First-principles data

At the rev-vdW-DF2 level, scission of IrI2* into IrI* and I* on the (011) face of IrSi terminated by Si (axes b < a < c) shows a length of the breaking Ir-I bond in the transition state of 3.43 angstrom, a transition-state imaginary-mode wavenumber with immobile slab atoms, sign dropped of 32 cm-1, a net atomic Bader charges summed over the adsorbate in the transition state of -1.25 e and a zero-point energy contribution to the forward activation barrier of 0.00 eV.